DD-PBE0 on HSE06 geometries gives Ni on Si's site in zinc-blende SiGe [F-43m] (an ordered alloy, charge -1, spin 1/2, about Cs symmetry, nucleus: Ge with 1 Ni at 2.35 Å and 3 Si at 2.39 to 2.44 Å, 2.35 Å from the atom with the most spin, mean of 2 alike) (remark: not the lowest state that a search found; not HSE06's ground state; the isotropic part lacks core polarization) a ⁷³Ge isotropic HF parameter a of -53.1 MHz and an anisotropic ⁷³Ge hyperfine coupling constant b (A∥ = a + 2b) of -4.04 MHz.
PBEsol on HSE06 geometries predicts that a complex of an O vacancy defect and a substitutional N impurity at the O site in rutile germanium oxide [P42/mnm] (charge 0, spin 1/2, about C2v symmetry, nucleus: Ge with 1 N at 1.88 Å and 5 O at 1.90 to 1.98 Å, 6.25 Å from the atom with the most spin) (remark: this charge is never the stable one; the isotropic part lacks core polarization) has a ⁷³Ge isotropic HF parameter a of -66.7 MHz and an anisotropic ⁷³Ge hyperfine coupling constant b (A∥ = a + 2b) of -1.23 MHz.
HSE06 predicts that a substitutional Hg atom in diamond-cubic germanium (at the measured lattice, charge 0, spin 1, about C3v symmetry, nucleus: Ge with 4 Ge at 2.44 to 2.45 Å, 6.24 Å from the atom with the most spin, mean of 3 alike) (remark: the ground state is unsure; probably depends on the cell's size; sensitive to the k-mesh; the isotropic part lacks core polarization) has a ⁷³Ge isotropic HF parameter a of -1.39 MHz and an anisotropic ⁷³Ge hyperfine coupling constant b (A∥ = a + 2b) of -0.71 MHz.
DD-PBE0 on HSE06 geometries predicts that a complex of a substitutional Ge impurity at the Al site and a substitutional F impurity at the O site in sapphire (aluminium oxide) (charge -1, spin 1/2, about C1 symmetry, nucleus: Ge with 2 O at 1.94 to 1.95 Å, part of the defect and with the most spin) (remark: this charge is never the stable one; the isotropic part lacks core polarization) has a ⁷³Ge isotropic HF parameter a of -3.06 MHz and an anisotropic ⁷³Ge hyperfine coupling constant b (A∥ = a + 2b) of -45.4 MHz.